formula  space group  system  observed  theory  VBM depth below vacuum [eV]
(10-10) tin dioxide surface  P3_121  d_slab = 7.6 Å  SnO2 (P42/mnm): ionisation energy 8.6 eV  DFT (PBEsol)  6.96
2H-tungsten ditelluride  P6_3/mmc  2D sheet, 4 monolayers  -  DFT (r2SCAN)  4.73
(100) Al2As5Ga3 surface  Imm2  d_slab = 8.1 Å  -  DFT (LDA)  5.19
(11-20) lanthanum yttrium oxide surface  P3m1  d_slab = 7.6 Å  -  HSE06@PBE  5.35
(100) Al3Ga2Sb5 surface  Imm2  d_slab = 6.5 Å  -  DFT (r2SCAN)  5.01
BaTeS2  P-421m  (100) surface, 14.4 Å film  -  DFT (r2SCAN)  5.48
Mg2ZnO3  Immm  (001) surface, 17.9 Å film  -  DFT (PBEsol)  4.37
(11-20) Cu2InO4Sc surface  P-3m1  d_slab = 6.5 Å  -  DFT (PBEsol)  4.58